Computed values

cadmium telluromolybdate (P-421m) was studied in r2SCAN+rVV10, where its E_form equals -1.68 eV/atom. Within DFT (r2SCAN), TlNiS (P21/c) is found to have an E_form of -0.36 eV/atom. Tl3(CO3)F (P63/m) was studied in r2SCAN+rVV10, where its E_form equals -1.41 eV/atom. Within DFT (r2SCAN), Th2Tl (I4/mcm) is found to have an E_form of -0.17 eV/atom.